Simulation summary

| Compound | Symmetry | System | Method | Remark | Result |
|---|---|---|---|---|---|
| YIn4N5 | I4/m | +0.75% biaxial strain in the (001) plane | PET-MAD-S 1.6 (machine-learned potential) | - | average volume per atom 13.1 Å³ per atom |
| GeSc2Te4 | I-4m2, tetragonal | - | r2SCAN | doubtful | mh* (harmonic average over directions) 0.424 m_e |
| GaAl4N5 | R3m, rhombohedral | - | PBEsol | - | a-axis length 3.113 Å; lattice parameter c 38.12 Å; calculated density 3.858 g cm⁻³; ⟨dNN⟩ 1.898 Å |
| Ni3IrGeSi3 | Pm, monoclinic | - | MACE-MPA-0 (machine-learned potential) | - | bulk modulus B 162 GPa |
| TiZr2HfO8 | C222, orthorhombic | - | r2SCAN | - | calculated energy band gap 3.48 eV |
| Pt4GeHf | P-6m2, hexagonal | - | r2SCAN | - | average volume per atom 16.3 Å³ per atom |
| ZnMgO2 | C2/c, monoclinic | - | rigid-ion Morse (force field) | - | configurational energy (C2/m ordering taken as zero) -0.001 meV/atom |
| In3P2Sb | Imm2, orthorhombic | at the lattice parameters of In3As2Sb | MACE-MPA-0 (machine-learned potential) | - | Hill-averaged shear modulus GH 19.85 GPa; E_Hill 50.40 GPa; Voigt-Reuss-Hill Poisson ratio ν_VRH 0.270; longitudinal sound speed in the polycrystalline material 3.698 km s⁻¹; isotropic aggregate VS 2.077 km s⁻¹; θD from the mean sound velocity 217.3 K |
| Zr3HfSe8 | Pmm2, orthorhombic | - | PBE | - | average volume per atom 24.2 Å³ per atom |
| L12 Cu3Pd | - | - | LDA | doubtful | Fermi velocity averaged over the Fermi surface 6.658 10⁵ m/s |
| Al2CoRh | C2/m, monoclinic | - | PBE | not the ground state | net magnetic moment μ 0.18 μ_B/atom |
| AlGa5As6 | Pm, monoclinic | - | PET-OMat-S (machine-learned potential) | - | Hill-averaged shear modulus GH 38.82 GPa; E_Hill 95.95 GPa |